Calculated properties

We ran GGA-PBEsol on Ni3PdSi8 [Pm-3m] and found that its DOS within ~0.4 eV of E$_{F}$ is 0.290 states/eV per atom and its formation energy referenced to the Fm$\bar{3}$m phases of NiSi$_{2}$ and PdSi$_{2}$ is 13.46 meV atom⁻¹.
When In$_{4}$AsP$_{2}$Te [Cmmm] is calculated with rev-vdW-DF2, the volume is 24.3 A^3/atom.
When L12 Fe$_{3}$Pt (-1.5% isotropic strain within the (111) plane) is calculated with MEAM (force field), the strain energy per atom is 6.637 meV atom⁻¹ and the mean in-plane normal stress in the tension-positive convention is -5.831 GPa.
When PdPbF$_{6}$ [R$\bar{3}$] (-2% isotropic strain within the (0001) plane) is calculated with HSE06 hybrid DFT (remark: doubtful: it relaxed to a cell whose proportions differ from the given one's by over 8%; without LO-TO splitting), the maximum zone-center phonon frequency (no LO-TO splitting) is 578 cm^-1.
When In$_{4}$NP$_{2}$As [P$\bar{4}$m2] is calculated with r2SCAN meta-GGA, the formation energy per atom is -0.19 eV/atom.
We ran r2SCAN meta-GGA on Ba$_{2}$SrSnO [P4/mmm] and found that its ω$_{max}$(Γ) of the simulation cell is 209.1 cm^-1.
When ordered Ga$_{0.5}$Al$_{0.5}$As [P3m1] (+1% isotropic strain within the (0001) plane) is calculated with GGA-PBEsol, the volume is 23.2 A^3/atom.
When ZnIn$_{2}$Te$_{4}$ [R3m] is calculated with HSEsol, the computed VBM–CBM gap is 0.60 eV. When ZnIn2Te4 (phase not stated) is measured, the band gap is 1.35 eV (300 K, indirect, unpolarized, reflection).